Simulation summary

| Compound | Space group | Functional | Result |
|---|---|---|---|
| spinel Co2CuSe4 | Fd-3m, #227 | r²SCAN | nearest neighbours (Cu–Se) 2.36 Å; nearest neighbours (Co–Se) 2.38 Å |
| Ag-Al compound Ag5Al2 | Immm, #71 | r²SCAN | plasma frequency 6.76 eV; rms Fermi velocity 10.2 ×10⁵ m/s; resistivity times mean free path 11.9 ×10⁻¹⁶ Ω m²; lowest plasma frequency 6.33 eV; highest plasma frequency 7.48 eV; resistivity times mean free path along best axis 10.4 ×10⁻¹⁶ Ω m² |